Calculated properties

Cd3Zn3S2Te2Se2 (Pm); LDA (remark: doubtful: it includes the strain energy of another functional's geometry); energy of mixing ΔE$_{mix}$ (reference states: Cd$_{3}$Zn$_{3}$S$_{2}$Se$_{4}$ and Cd$_{3}$Zn$_{3}$S$_{2}$Te$_{4}$, both in space group Pm): 1.085 meV per atom